Relaxed structures from a DFT study of Cu on Ga's site at the perfect basal screw dislocation in GaN (P63mc)

They can include metastable forms and reference structures, such as a clean host or a free molecule. Learned potentials proposed many of the starting structures, and made any amorphous part.

The defect in the dipole's cell (CuGa287N288, net moment 2 μB), relaxed in r2SCAN:
576
Lattice="16.6421 -15.5336 1.5917 16.5744 15.5336 -1.592 0 0 12.7345" pbc="T T T"
N 23.27 7.423 -0.696
Ga 10.365 8.083 -0.626
N 12.206 7.451 -0.474
Ga 21.434 8.083 -0.517
N 21.437 10.038 -0.497
Ga 12.209 10.67 -0.489
N 21.422 4.869 -0.399
Ga 12.219 5.5 -0.415
N 17.736 7.458 -0.406
Ga 15.897 8.092 -0.398
N 15.899 10.042 -0.403
Ga 17.738 10.68 -0.398
N 15.903 4.865 -0.31
Ga 17.739 5.508 -0.319
N 17.733 12.63 -0.325
Ga 15.894 13.266 -0.302
N 12.204 2.262 -0.18
Ga 21.38 2.916 -0.207
N 17.721 2.274 -0.126
Ga 15.89 2.915 -0.14
N 15.927 -0.318 0.141
Ga 17.756 0.328 0.121
N 21.428 -0.336 0.224
Ga 12.24 0.317 0.183
N 3.86 2.273 0.206
Ga 29.732 2.913 0.178
N 17.768 -2.904 0.328
Ga 15.929 -2.268 0.302
Ga 23.23 0.346 0.319
N 25.988 2.25 0.33
N 12.245 -2.919 0.39
Ga 21.455 -2.278 0.43
N 10.429 -0.326 0.378
Ga 10.412 -2.27 0.532
N 10.404 -5.503 0.649
N 23.295 -2.897 0.639
Ga 7.61 2.902 0.562
N 7.613 4.852 0.612
Ga 26.046 5.487 0.617
Ga 23.307 -4.85 0.66
N 27.011 -5.498 0.939
Ga 6.701 -4.853 0.935
Ga 24.2 8.074 0.876
N 6.69 -2.897 0.962
Ga 24.197 2.897 1.03
N 24.219 4.846 0.98
Ga 9.444 5.489 0.966
N 9.431 7.442 0.952
Ga 27.018 -2.266 1.058
N 20.499 7.459 1.091
Ga 13.134 8.087 1.125
N 13.137 10.036 1.108
Ga 20.505 10.676 1.111
N 28.851 -2.915 1.199
Ga 4.854 -2.273 1.172
N 27.031 -0.321 1.208
N 9.393 2.247 1.245
N 13.146 4.859 1.201
Ga 20.498 5.51 1.193
N 14.974 7.454 1.194
Ga 18.661 8.094 1.178
N 18.663 10.045 1.185
Ga 14.975 10.676 1.19
Ga 6.644 0.348 1.316
N 18.66 4.872 1.28
Ga 14.981 5.503 1.268
N 14.974 12.625 1.275
Ga 18.658 13.266 1.274
N 4.838 -0.321 1.387
N 32.534 -0.317 1.448
Ga 28.843 0.319 1.403
N 20.442 2.269 1.421
Ga 13.135 2.912 1.402
Ga 1.147 0.328 1.476
N 14.967 2.271 1.468
Ga 18.632 2.921 1.452
N 14.993 -13.262 1.713
Ga 18.679 -12.613 1.747
N 18.675 -0.32 1.742
Ga 14.999 0.322 1.716
N 13.174 -0.324 1.79
Ga 20.498 0.334 1.764
N 28.806 2.264 1.762
Ga 4.795 2.925 1.838
N 18.698 -10.662 1.908
Ga 15.014 -10.031 1.914
N 15.008 -2.909 1.909
Ga 18.688 -2.268 1.915
Ga 26.979 2.909 1.926
N 13.179 -10.674 1.976
Ga 20.535 -10.022 1.998
N 15.008 -8.081 1.989
Ga 18.694 -7.439 2.008
N 18.696 -5.49 2.002
Ga 15.009 -4.859 1.993
N 20.526 -2.907 2.022
Ga 13.17 -2.273 1.955
N 24.288 -0.317 2.039
Ga 9.445 0.318 1.961
N 6.59 2.24 2.024
N 20.534 -8.073 2.096
Ga 13.168 -7.447 2.055
N 13.171 -5.499 2.073
Ga 20.537 -4.857 2.077
N 9.464 -8.094 2.227
N 9.463 -2.91 2.165
Ga 24.245 -2.259 2.241
N 26.996 4.851 2.167
Ga 6.663 5.489 2.193
Ga 24.236 -7.45 2.304
N 24.242 -5.495 2.273
Ga 9.471 -4.861 2.254
N 7.633 -5.501 2.503
Ga 26.079 -4.858 2.519
Ga 7.64 -2.259 2.544
N 23.268 7.439 2.493
N 26.07 -2.908 2.609
N 10.388 4.85 2.599
Ga 23.27 5.484 2.582
Ga 10.365 8.082 2.558
N 12.206 7.45 2.71
Ga 21.431 8.089 2.667
N 21.436 10.042 2.687
Ga 12.209 10.668 2.695
N 3.922 -2.905 2.763
Ga 29.778 -2.271 2.817
N 7.687 -0.315 2.755
Ga 26.048 0.32 2.81
N 23.19 2.237 2.785
Ga 10.378 2.906 2.836
N 21.428 4.873 2.783
Ga 12.22 5.499 2.769
N 17.737 7.459 2.778
Ga 15.897 8.091 2.786
N 15.899 10.041 2.781
Ga 17.739 10.679 2.786
N 15.903 4.865 2.875
Ga 17.739 5.509 2.866
N 17.734 12.63 2.858
Ga 15.896 13.265 2.882
N 2.077 -0.317 3.042
N 29.782 -0.322 2.978
Ga 3.901 0.338 3.028
N 12.205 2.262 3.005
Ga 15.888 2.916 3.048
Ga 21.397 2.92 2.957
Ga 31.607 0.322 3.058
N 17.716 2.274 3.066
N 17.755 -13.26 3.315
Ga 15.923 -12.618 3.32
N 15.924 -0.319 3.327
Ga 17.751 0.328 3.308
N 21.441 -0.323 3.403
Ga 12.24 0.317 3.367
N 3.86 2.273 3.389
Ga 29.744 2.913 3.362
N 15.938 -10.669 3.491
Ga 17.774 -10.025 3.506
N 17.766 -2.904 3.515
Ga 15.928 -2.268 3.487
Ga 23.248 0.35 3.48
N 26.001 2.249 3.517
N 21.464 -10.658 3.591
Ga 12.252 -10.033 3.592
N 17.771 -8.076 3.593
Ga 15.931 -7.442 3.581
N 15.933 -5.493 3.587
Ga 17.772 -4.854 3.585
N 12.246 -2.918 3.574
Ga 21.46 -2.272 3.612
N 10.429 -0.325 3.562
N 12.24 -8.083 3.654
Ga 21.465 -7.443 3.703
N 21.469 -5.491 3.685
Ga 12.244 -4.865 3.67
Ga 10.412 -2.27 3.715
Ga 7.61 2.903 3.746
Ga 10.399 -7.451 3.804
N 10.404 -5.5 3.833
Ga 23.308 -4.85 3.844
N 23.297 -2.896 3.822
N 7.613 4.852 3.795
Ga 26.053 5.492 3.801
N 23.302 -8.091 3.874
N 27.012 -5.5 4.123
Ga 6.7 -4.852 4.118
N 6.69 -2.897 4.145
Ga 9.443 5.49 4.15
N 9.43 7.443 4.136
Ga 24.202 8.084 4.062
Ga 27.02 -2.269 4.24
Ga 24.222 2.905 4.227
N 24.225 4.854 4.163
N 20.5 7.46 4.275
Ga 13.134 8.086 4.309
N 13.137 10.035 4.293
Ga 20.504 10.678 4.295
N 28.853 -2.918 4.383
Ga 4.854 -2.273 4.356
N 27.038 -0.325 4.388
N 9.392 2.247 4.429
N 13.147 4.86 4.386
Ga 20.502 5.511 4.376
N 14.974 7.453 4.378
Ga 18.661 8.094 4.362
N 18.663 10.045 4.369
Ga 14.975 10.675 4.374
Ga 6.644 0.349 4.499
N 18.665 4.872 4.463
Ga 14.982 5.503 4.453
N 14.975 12.624 4.458
Ga 18.658 13.267 4.458
N 4.837 -0.321 4.571
N 32.537 -0.318 4.632
Ga 28.849 0.317 4.585
N 20.469 2.275 4.595
Ga 13.135 2.912 4.588
Ga 18.647 2.921 4.631
Ga 1.149 0.327 4.659
N 14.968 2.271 4.656
N 15.002 -13.263 4.898
Ga 18.68 -12.612 4.93
N 18.684 -0.316 4.924
Ga 15 0.322 4.902
Ga 20.509 0.339 4.946
N 28.819 2.263 4.944
N 13.175 -0.323 4.975
Ga 4.794 2.925 5.021
N 18.699 -10.662 5.091
Ga 15.017 -10.03 5.097
N 15.008 -2.908 5.095
Ga 13.17 -2.272 5.14
Ga 18.692 -2.266 5.098
Ga 9.445 0.318 5.144
Ga 26.994 2.912 5.102
N 13.182 -10.673 5.158
Ga 20.535 -10.021 5.181
N 15.009 -8.08 5.173
Ga 13.169 -7.446 5.238
Ga 18.695 -7.438 5.192
N 18.698 -5.488 5.185
Ga 15.01 -4.858 5.177
N 20.53 -2.901 5.205
N 24.294 -0.311 5.218
N 6.589 2.241 5.208
N 20.535 -8.072 5.28
N 13.172 -5.498 5.256
Ga 20.538 -4.853 5.261
N 9.463 -2.907 5.348
N 27.003 4.854 5.348
N 9.465 -8.09 5.41
Ga 9.472 -4.857 5.438
Ga 24.248 -2.255 5.421
Ga 6.663 5.489 5.377
Ga 24.235 -7.448 5.487
N 24.241 -5.493 5.457
N 7.634 -5.494 5.688
Ga 26.08 -4.858 5.701
Ga 7.64 -2.258 5.727
N 23.269 7.445 5.675
Ga 10.365 8.084 5.742
N 26.071 -2.908 5.79
N 10.388 4.851 5.782
Ga 23.274 5.491 5.764
N 3.921 -2.903 5.947
N 7.686 -0.314 5.939
N 12.206 7.451 5.894
Ga 21.432 8.091 5.851
N 21.436 10.044 5.871
Ga 12.209 10.669 5.878
Ga 29.779 -2.273 6
Ga 26.056 0.324 5.982
N 23.206 2.245 5.96
Ga 10.377 2.907 6.019
N 21.434 4.878 5.966
Ga 12.219 5.5 5.953
Ga 17.743 5.508 6.049
N 17.738 7.458 5.962
Ga 15.898 8.091 5.97
N 15.899 10.041 5.965
Ga 17.738 10.68 5.97
N 17.734 12.631 6.043
Ga 21.412 2.928 6.14
N 15.907 4.865 6.059
Ga 15.895 13.266 6.066
N 2.076 -0.317 6.227
N 29.786 -0.324 6.161
Ga 3.901 0.338 6.212
Ga 31.61 0.321 6.241
N 12.203 2.262 6.188
Ga 15.898 2.915 6.232
N 17.733 2.276 6.25
N 17.759 -13.26 6.499
Ga 15.93 -12.618 6.503
N 15.931 -0.316 6.511
Ga 17.761 0.329 6.493
Ga 29.756 2.914 6.541
N 21.449 -0.316 6.585
Ga 12.24 0.317 6.551
N 3.86 2.274 6.573
N 15.941 -10.668 6.674
Ga 17.776 -10.024 6.689
N 17.77 -2.9 6.699
Ga 15.931 -2.266 6.671
N 10.429 -0.325 6.746
Ga 23.256 0.355 6.661
N 26.015 2.252 6.686
N 21.464 -10.658 6.774
Ga 12.258 -10.031 6.774
N 12.242 -8.081 6.837
N 17.773 -8.075 6.776
Ga 15.933 -7.441 6.765
N 15.935 -5.491 6.77
Ga 17.774 -4.851 6.769
N 12.246 -2.917 6.758
Ga 21.463 -2.266 6.795
Ga 21.466 -7.44 6.887
N 21.47 -5.486 6.869
Ga 12.245 -4.864 6.854
Ga 10.412 -2.269 6.899
Ga 7.609 2.903 6.929
Ga 10.401 -7.449 6.987
N 10.405 -5.498 7.016
Ga 23.31 -4.845 7.027
N 23.301 -2.888 7.005
N 7.613 4.853 6.979
Ga 26.059 5.495 6.981
N 23.302 -8.09 7.058
Ga 24.203 8.084 7.246
N 27.011 -5.497 7.308
Ga 6.701 -4.85 7.302
N 6.69 -2.895 7.33
N 24.232 4.86 7.339
Ga 9.443 5.49 7.333
N 9.43 7.444 7.319
Ga 27.02 -2.271 7.419
Ga 24.245 2.916 7.408
Ga 4.854 -2.272 7.54
N 20.501 7.461 7.458
Ga 13.134 8.088 7.493
Ga 18.661 8.095 7.546
N 13.136 10.037 7.477
Ga 20.505 10.678 7.479
N 28.853 -2.917 7.566
N 27.039 -0.326 7.562
N 9.392 2.248 7.613
N 13.147 4.86 7.568
N 18.669 4.871 7.647
Ga 14.982 5.503 7.635
Ga 20.505 5.512 7.56
N 14.974 7.454 7.561
N 18.664 10.045 7.553
Ga 14.974 10.676 7.558
N 14.972 12.625 7.643
Ga 18.658 13.267 7.642
Ga 6.644 0.349 7.683
N 4.837 -0.321 7.755
N 32.535 -0.318 7.818
Ga 1.147 0.328 7.844
Ga 28.853 0.315 7.766
N 14.969 2.271 7.835
N 20.498 2.281 7.787
Ga 13.136 2.912 7.769
Ga 18.662 2.921 7.819
N 15.01 -13.264 8.08
Ga 18.68 -12.612 8.115
N 18.696 -0.311 8.11
Ga 15.001 0.323 8.084
Ga 20.525 0.344 8.136
N 28.835 2.26 8.12
N 13.176 -0.323 8.158
Ga 4.794 2.925 8.205
N 13.186 -10.673 8.341
N 18.699 -10.662 8.275
Ga 15.02 -10.029 8.28
N 15.009 -2.908 8.277
Ga 13.171 -2.272 8.323
Ga 18.696 -2.262 8.283
Ga 9.445 0.318 8.328
Ga 27.019 2.909 8.265
Ga 20.535 -10.021 8.365
N 15.011 -8.079 8.356
Ga 13.171 -7.445 8.422
Ga 18.696 -7.436 8.375
N 13.173 -5.497 8.44
N 18.7 -5.485 8.369
Ga 15.01 -4.857 8.361
Ga 20.541 -4.848 8.445
N 20.535 -2.893 8.391
N 24.283 -0.293 8.413
N 6.589 2.241 8.391
N 20.535 -8.072 8.463
N 9.463 -2.907 8.532
N 27.008 4.85 8.526
N 9.468 -8.087 8.593
N 24.242 -5.491 8.64
Ga 9.473 -4.858 8.622
Ga 24.242 -2.246 8.608
Ga 6.663 5.489 8.56
Ga 24.235 -7.447 8.671
N 7.635 -5.494 8.872
Ga 26.078 -4.853 8.885
Ga 7.64 -2.258 8.912
Ga 23.279 5.481 8.945
N 23.269 7.44 8.857
Ga 10.364 8.085 8.925
N 26.068 -2.899 8.973
N 10.388 4.851 8.965
Ga 21.433 8.088 9.034
N 3.921 -2.903 9.131
N 7.686 -0.314 9.123
Ga 26.053 0.318 9.147
N 23.256 2.277 9.131
Ga 12.219 5.501 9.136
N 12.205 7.451 9.077
N 17.737 7.458 9.144
N 15.899 10.042 9.148
N 21.436 10.042 9.054
Ga 12.207 10.672 9.062
Ga 29.776 -2.271 9.185
Ga 10.378 2.907 9.202
N 15.905 4.866 9.241
N 21.434 4.882 9.152
Ga 17.741 5.509 9.231
Ga 15.897 8.092 9.153
Ga 17.738 10.68 9.153
N 17.733 12.631 9.226
Ga 15.894 13.266 9.25
N 29.779 -0.322 9.349
Ga 21.432 2.94 9.347
N 2.076 -0.317 9.411
Ga 3.901 0.338 9.396
Ga 31.605 0.322 9.427
N 12.204 2.262 9.37
N 17.726 2.276 9.424
Ga 15.894 2.916 9.411
N 17.758 -13.26 9.685
Ga 15.927 -12.619 9.691
N 15.93 -0.317 9.693
Ga 12.24 0.317 9.734
Ga 17.76 0.33 9.673
Ga 29.742 2.913 9.734
N 21.474 -0.298 9.777
N 26.032 2.245 9.826
N 3.86 2.274 9.757
N 15.94 -10.669 9.86
Ga 17.775 -10.025 9.873
Ga 15.933 -7.441 9.949
N 12.245 -2.918 9.941
N 17.769 -2.901 9.88
Ga 15.931 -2.267 9.853
N 10.429 -0.325 9.929
Ga 23.292 0.376 9.904
N 21.463 -10.657 9.958
Ga 12.261 -10.031 9.957
N 12.243 -8.082 10.021
N 17.773 -8.075 9.959
N 15.935 -5.492 9.954
Ga 12.245 -4.865 10.038
Ga 17.773 -4.852 9.952
Ga 21.47 -2.257 9.981
Ga 21.466 -7.441 10.07
N 21.471 -5.489 10.051
Ga 10.412 -2.27 10.083
Ga 7.609 2.903 10.113
N 23.302 -8.09 10.241
Ga 10.401 -7.452 10.172
N 10.405 -5.5 10.201
Ga 23.309 -4.846 10.211
N 23.301 -2.891 10.189
N 7.613 4.852 10.162
Ga 26.053 5.476 10.156
Ga 24.202 8.077 10.429
N 27.01 -5.496 10.49
Ga 6.701 -4.852 10.487
N 6.69 -2.896 10.514
N 24.228 4.847 10.513
Ga 9.443 5.49 10.516
N 9.43 7.443 10.503
Ga 27.013 -2.261 10.606
N 20.499 7.46 10.641
N 28.846 -2.912 10.75
Ga 4.854 -2.273 10.724
Cu 24.277 2.851 10.669
Ga 20.5 5.512 10.745
N 14.973 7.454 10.745
Ga 13.133 8.088 10.676
Ga 18.66 8.094 10.729
N 13.135 10.038 10.659
N 18.663 10.045 10.736
Ga 14.974 10.676 10.741
Ga 20.505 10.676 10.663
N 27.021 -0.308 10.753
N 9.392 2.247 10.796
N 13.146 4.86 10.751
N 18.663 4.873 10.83
Ga 14.981 5.503 10.818
N 14.971 12.627 10.825
Ga 18.658 13.266 10.826
N 4.837 -0.321 10.939
Ga 6.644 0.349 10.867
N 32.534 -0.318 11.001
Ga 1.147 0.327 11.028
Ga 28.838 0.323 10.952
N 14.968 2.271 11.017
N 20.468 2.277 10.953
Ga 13.135 2.912 10.952
Ga 18.647 2.922 10.995
N 15.001 -13.263 11.268
Ga 18.679 -12.613 11.299
N 13.175 -0.323 11.341
N 18.688 -0.315 11.289
Ga 15 0.322 11.266
Ga 20.513 0.342 11.315
N 28.79 2.268 11.308
Ga 4.794 2.925 11.389
N 13.183 -10.674 11.527
N 18.698 -10.662 11.459
Ga 15.017 -10.031 11.465
Ga 20.535 -10.021 11.548
N 15.01 -8.08 11.54
Ga 15.01 -4.858 11.544
N 15.008 -2.909 11.46
Ga 13.17 -2.272 11.506
Ga 18.694 -2.265 11.465
Ga 9.445 0.318 11.512
Ga 26.953 2.919 11.471
N 20.534 -8.073 11.646
Ga 13.17 -7.447 11.607
Ga 18.695 -7.438 11.559
N 13.172 -5.499 11.624
N 18.698 -5.488 11.552
Ga 20.539 -4.854 11.625
N 20.531 -2.902 11.566
N 24.285 -0.314 11.607
N 6.589 2.241 11.575
N 9.463 -2.909 11.716
N 26.995 4.854 11.717
Ga 6.663 5.489 11.744
N 9.465 -8.098 11.775
N 24.242 -5.492 11.824
Ga 9.472 -4.86 11.806
Ga 24.244 -2.258 11.795
Ga 24.235 -7.448 11.854
N 7.634 -5.5 12.056
Ga 26.079 -4.854 12.07
Ga 7.64 -2.258 12.095
N 10.388 4.85 12.149
Ga 23.268 5.453 12.124
N 26.071 -2.903 12.159
N 3.921 -2.905 12.315
N 7.686 -0.314 12.307
Ga 29.774 -2.269 12.368
Ga 26.04 0.325 12.366
N 23.13 2.203 12.381
Ga 10.378 2.907 12.386
N 29.776 -0.319 12.528
N 2.076 -0.317 12.594
Ga 3.901 0.338 12.579
Ga 31.603 0.323 12.609
N 17.756 -13.26 12.868
Ga 15.924 -12.618 12.875
N 15.939 -10.669 13.044
N 21.464 -10.658 13.142
Ga 12.252 -10.034 13.142
Ga 17.774 -10.026 13.057
N 17.772 -8.076 13.143
Ga 15.932 -7.442 13.133
N 15.934 -5.493 13.137
Ga 17.773 -4.854 13.135
N 12.241 -8.084 13.204
N 21.468 -5.49 13.235
Ga 12.243 -4.867 13.221
Ga 21.465 -7.442 13.254
N 23.302 -8.091 13.424
Ga 10.398 -7.456 13.355
